Computed values

* thermal ALD of Ru on Ru(101̄1) using Ru(DMPD)2 and N₂H₄, doses: 10 Pa for 2 s then 100 Pa for 10 s, with 5 s purges, dmpd: 2,4-dimethylpentadienyl: a mean-field microkinetic model on r2SCAN+rVV10//rev-vdW-DF2 (worse than guessing on published processes) (remark: this model missed its lab check; the model has no sink for the precursor's carbon, so any that stays limits growth; self-limited growth, with solid C favoured) net areal density of Ru atoms added per cycle at 300 °C 0.68 atoms/nm²